{"compound": "LuBO3", "space_group": "Pmmn, no. 59", "method": "r2SCANh", "computed E_g (direct) [eV]": 5.356}
{"compound": "Rb2KCl3", "space_group": "P-3m1, no. 164", "system": "fixed Rb2KBr3 cell", "method": "DD-RSH-CAM", "computed E_g (direct) [eV]": 8.482}
{"compound": "Sc2S3", "space_group": "C2/m", "experiment": "Sc2S3 (Fddd): band gap = 2.78 eV", "method": "DFT-LDA", "computed E_g (direct) [eV]": 1.034}
{"compound": "CaAgTeCl", "space_group": "R-3m, no. 166", "method": "HSE06+D3", "computed E_g (direct) [eV]": 2.625}